1. Sc<sub>4</sub>ZrO (space group C2/c): DFT (PBEsol) mean density of states in a window of roughly ±0.4 eV centred on E<sub>F</sub> 1.134 states/eV per atom
2. Sc9Al3N2 (space group P-3m1), +1.5% biaxial strain in the (0001) plane: DFT (r2SCAN) a-axis length 6.353 Å, length of lattice vector c 7.638 Å, ρ<sub>calc</sub> 3.194 g/cm³, average nearest-neighbor distance ⟨d<sub>NN</sub>⟩ 2.403 Å, d<sub>min</sub>(Sc–first shell) 2.198 Å, longest center-to-vertex distance in the Sc coordination polyhedron 2.220 Å
3. PbMgAsO<sub>4</sub>F (space group C2/c): hybrid DFT (HSE06) ρ<sub>calc</sub> 6.027 g/cm³, average nearest-neighbor distance ⟨d<sub>NN</sub>⟩ 1.851 Å, a-axis length 6.937 Å, cell length b 9.265 Å, length of lattice vector c 7.272 Å, conventional unit cell angle β 113.3 deg
4. BaLuCuFeO<sub>5</sub> (space group P4mm): DFT (PBEsol) (remark: not the ground state) calculated bandgap 0.00 eV
5. In<sub>6</sub>GaBi (space group P4/mmm): DFT (PBEsol) formation energy from the elements 0.02 eV per atom
6. ZrVSnS6 (space group P3m1): optPBE-vdW (remark: doubtful: it includes the strain energy of another functional's geometry) formation energy from the elements -1.02 eV per atom
7. LaMoN3 (space group P21/m), -1% biaxial strain in the (001) plane: DFT (PBEsol) CBM effective mass 0.78 m_0
8. TaPdNi<sub>2</sub> (space group P4/mmm), at the lattice parameters of TaFeNi<sub>2</sub>: DFT (LDA) net magnetic moment μ 0.00 μ_B/atom
9. V<sub>2</sub>CrS<sub>4</sub>Se<sub>2</sub> (space group P3m1): rev-vdW-DF2 volume per atom 18.1 Å3/atom
10. LaAg<sub>7</sub>O<sub>12</sub> (space group Im-3): WC (remark: doubtful: it includes the strain energy of another functional's geometry) formation energy from the elements -0.59 eV per atom
11. ZrCo<sub>3</sub>Al<sub>2</sub> (space group P4/mmm): HISS calculated bandgap 0.00 eV
12. HgCdSTe (space group R3m): DFT (LDA) volume per atom 28.7 Å3/atom
13. Au<sub>5</sub>FCl<sub>4</sub> (space group I4/mmm): DFT (PBEsol) calculated bandgap 0.99 eV
14. Ti<sub>4</sub>ReCo (space group Cmmm): DFT (PBEsol) mean density of states in a window of roughly ±0.2 eV centred on E<sub>F</sub> 1.228 states/eV per atom, G<sub>Hill</sub> 76.46 GPa, VRH-averaged elastic modulus E 199.2 GPa, ν<sub>H</sub> 0.302, polycrystalline P-wave velocity 5.703 km/s, isotropic aggregate V<sub>S</sub> 3.035 km/s
15. PbNiO<sub>3</sub> (space group Pm-3m): hybrid DFT (HSE06) formation energy from the elements -0.55 eV per atom
16. TlPVO<sub>4</sub> (space group C2/c): DFT (r2SCAN) max. atomic spin moment m<sub>s</sub> 2.620 Bohr magnetons